Calculated properties

Pb2Hg2ZnTe5 (space group I-4m2, no. 119), on the lattice of Cd2Hg2ZnTe5
functional: DFT (PBEsol)
remark: doubtful
m_e*: 0.50 m₀

Au4B4TeSSe6 (space group P1)
functional: BEEF-vdW
m_e*: 0.48 m₀

Mg3CdF8 (space group Cmmm, no. 65), +3% biaxial strain in the (100) plane
functional: DFT (r2SCAN)
m_e*: 0.59 m₀

Na2TlPS4 (space group I-42m, no. 121)
functional: DFT (PBEsol)
remark: doubtful
m_e*: 1.14 m₀